Computed values

LAK on r²SCAN geometries predicts that an O atom (bonded to 2 Ga and 1 Zn; 3.37 Å from the defect) at an O vacancy (charge +2; the missing O was bonded to 1 Ga and 2 Zn; nearest metals Zn at 2.2 Å, Ga at 2.7 Å, Zn at 2.8 Å, Zn at 3.0 Å and Ga at 3.5 Å) in amorphous InGaZnO4 quenched at 3 K/ps (remark: such values missed their lab check; a learned potential made the glass; includes a lasting rearrangement of the glass) has a ¹⁷O NMR quadrupolar coupling parameter C_Q of 3.35 MHz.

r²SCAN gives an O atom (bonded to 4 Zn at 1.95 to 2.10 Å) in amorphous InZnO_x (In/Zn = 1/2) (defect-free, melt-quenched sample 6) (remark: such values missed their lab check; a learned potential made the glass) a ¹⁷O NMR quadrupolar coupling parameter C_Q of 1.98 MHz and an EFG asymmetry parameter η of 0.55.

r²SCAN gives an O atom (bonded to 1 In and 2 Ga; 2.97 Å from the defect) at interstitial H (charge -1; as a hydroxyl; nearest metals Ga at 2.4 Å, Ga at 2.5 Å, Ga at 2.5 Å, Ga at 2.7 Å and Ga at 2.8 Å) in amorphous InGaO_x (In/Ga = 1/5) (remark: such values missed their lab check; a learned potential made the glass; metals trap two of the electrons, and in HSE06 such forms are almost never as stable as charge +1) a ¹⁷O NMR quadrupolar coupling parameter C_Q of 5.20 MHz and an EFG asymmetry parameter η of 0.17.

LAK on r²SCAN geometries gives an O atom (bonded to 3 In and 1 Zn; 3.63 Å from the defect) at an O vacancy holding two H (charge +2; as one H on metal and a hydroxyl; the missing O was bonded to 2 In and 1 Ga; nearest metals Ga at 1.8 Å, In at 2.0 Å, In at 2.3 Å, In at 3.2 Å and In at 3.5 Å) in amorphous multicomponent oxide with In, Ga and Zn cations in a mole ratio of 10:1:1 (remark: such values missed their lab check; a learned potential made the glass) a ¹⁷O NMR quadrupolar coupling parameter C_Q of -3.92 MHz.

r²SCAN gives an O atom (bonded to 2 In and 2 Zn; 2.89 Å from the defect) at an O vacancy holding one H (charge -1; as H on metal; the missing O was bonded to 2 In and 1 Ga; nearest metals In at 2.0 Å, In at 2.1 Å, Ga at 2.1 Å, Zn at 2.7 Å and Zn at 3.2 Å) in amorphous multicomponent oxide with In, Ga and Zn cations in a mole ratio of 2:1:1 (remark: such values missed their lab check; a learned potential made the glass; it may ionize in a larger cell; metals trap two of the electrons, and in HSE06 such forms are almost never as stable as charge +1) a ¹⁷O NMR quadrupolar coupling parameter C_Q of 1.38 MHz and an EFG asymmetry parameter η of 0.88.

r²SCAN gives an O atom (bonded to 1 In and 2 Ga; 3.12 Å from the defect) at an O vacancy (charge 0; the missing O was bonded to 2 In and 2 Ga; nearest metals In at 2.0 Å, Ga at 2.0 Å, Ga at 2.4 Å, In at 2.9 Å and In at 3.4 Å) in amorphous InGaO_x (In/Ga = 1/1) (remark: such values missed their lab check; a learned potential made the glass) a ¹⁷O NMR quadrupolar coupling parameter C_Q of 5.97 MHz and an EFG asymmetry parameter η of 0.74.

r²SCAN gives an O atom (bonded to 1 Ga and 2 Zn at 1.84 to 1.99 Å) in amorphous GaZnO_x (Ga/Zn = 2/1) (defect-free, melt-quenched sample 5) (remark: such values missed their lab check; a learned potential made the glass) a ¹⁷O NMR quadrupolar coupling parameter C_Q of 5.40 MHz and an EFG asymmetry parameter η of 0.42.

r²SCAN predicts that an O atom (bonded to 3 In and 1 Zn; 3.41 Å from the defect) at interstitial H (charge +1; as a hydroxyl; nearest metals In at 2.5 Å, Ga at 2.6 Å, Zn at 2.6 Å, In at 2.6 Å and In at 2.7 Å) in amorphous multicomponent oxide with In, Ga and Zn cations in a mole ratio of 3:1:1 (remark: such values missed their lab check; a learned potential made the glass) has a ¹⁷O NMR quadrupolar coupling parameter C_Q of 2.73 MHz and an EFG asymmetry parameter η of 0.23.